DFT results

compound & case & functional & remark & result \\
\hline
CH$_3$/Si(111) (1 ML, atop) & surface Si atom (bonded to C and 2 Si, and to O of the adsorbate; 1.6 Å below the adsorbate-free surface's top heavy atom) beside reacted RuO4 (split into HORu (with H from the slab, on C) and 3 × O (on Si)), coverage 0.87 per nm² & PBEsol ΔSCF on r²SCAN+rVV10 geometries & its lab check passed, but had no case like this; other products may be lower & Si 2p3/2 binding energy (referenced to the vacuum level of the adsorbate-free surface, calibrated to one measured line) 104.17 eV; Si 2p3/2 core-level shift with respect to the substrate line 0.97 eV \\
bare (0001) β-Si$_3$N$_4$ & surface Si atom (bonded to 3 N, and to N of the adsorbate; 0.2 Å below the adsorbate-free surface's top heavy atom; one of 2 alike) beside reacted SiH2(NHtBu)2 (split into C8H19N2Si (on N and Si), H (on Si) and 2 × H (on N)), coverage 0.67 per nm² & HSE06 ΔSCF on r²SCAN+rVV10 geometries & its lab check passed, but had no case like this; the surface is metastable, as it has a lower form; other products may be lower & Si 2p3/2 binding energy (referenced to the vacuum level of the adsorbate-free surface, calibrated to one measured line) 107.14 eV; Si 2p3/2 core-level shift with respect to the substrate line 0.33 eV \\
am-SiO$_2$ with a surface concentration of 4.1 Si-CH$_3$ moieties per nm² & surface Si atom (bonded to 3 O, and to O of the adsorbate; 1.5 Å below the adsorbate-free surface's top heavy atom) beside reacted NO (turned into CH3NO (with CH3 from the slab, on Si)), coverage 0.69 per nm² & r²SCAN ΔSCF on r²SCAN+rVV10 geometries & its lab check passed, but had no case like this; one small patch, and a learned potential made the glass; other products may be lower & Si 2p3/2 binding energy (referenced to the vacuum level of the adsorbate-free surface, calibrated to one measured line) 108.13 eV; Si 2p3/2 core-level shift with respect to the substrate line 0.04 eV; initial-state Si 2p3/2 chemical shift referenced to the substrate signal -0.03 eV; final-state term of ΔE$_B$(Si 2p3/2) relative to the substrate peak 0.07 eV \\